PBEsol gives lithium thiogallate [No. 31] a theoretical Eg of 1.44 eV. As measured, LiGaS2 (Pna21) has a band gap of 4.15 eV.

WC gives In4NP2Sb [No. 115] (remark: doubtful) a density of states within about 0.4 eV of the Fermi energy of 0.129 states/eV per atom.

PBE+D3(BJ) predicts that a sheet of Sb4Se3S3 [Pmn21] (2 layers) has an average nearest-neighbour interatomic distance of 2.604 Å, a vertical distance between the top and bottom atoms of 10.77 Å and an average interlayer spacing of 5.819 Å.

HSE06@PBE predicts that disilicon dinitride oxide [No. 36] has a theoretical Eg of 6.60 eV.